Calculated properties

Q: What does PET-OMAD-S (machine-learned potential) give for ScGaAl2N4 in Cmmm (-1.5% uniaxial strain along [100])?
A: The lowest optical phonon frequency at Γ (imaginary shown as negative) is 198.4 1/cm.

Q: What does GGA-PBEsol give for HfZrTiN3 in P63mc?
A: The lowest optical phonon frequency at Γ (imaginary shown as negative) is 62.85 1/cm, the e-ph resistivity at 300 K (I ∥ ab) is 35.58 μΩ-cm, the phonon contribution to the c-axis resistivity at 300 K is 9.099 μΩ-cm, the EPC constant λ is 0.385 and the electronic mean free path ℓ at 300 K is 7.714 nm.